Simulation summary

## β-trisilicon tetranitride, chromium atom occupying a silicon lattice site (CrSi), most stable configuration of each charge state
r²SCAN results
remark: the supercell may bias an open shell's anisotropy; not checked against measurements
slope of defect formation energy vs. (001) biaxial tensile strain, charge state -2, Fermi level at VBM: -252 meV/%
strain derivative of the defect formation energy for uniaxial stress along [100] (tensile strain positive), charge state -2, E<sub>F</sub> at the VBM, minimum over defect orientations: -104 meV/%
strain coefficient of the formation energy (tension positive) for uniaxial loading along [100] with free lateral relaxation, most positive over orientations, charge -2, Fermi level at E<sub>V</sub>: -16 meV/%

## gaseous InMeCl, name: chloro(methyl)indium
r2SCAN-D4//ωB97X-D3(BJ) results
remark: not checked against measurements
vertical IP: 8.01 eV
adiabatic ionisation energy: 7.04 eV
EA_vert: 1.54 eV
adiabatic EA: 1.99 eV
negative-ion vertical detachment energy: 2.21 eV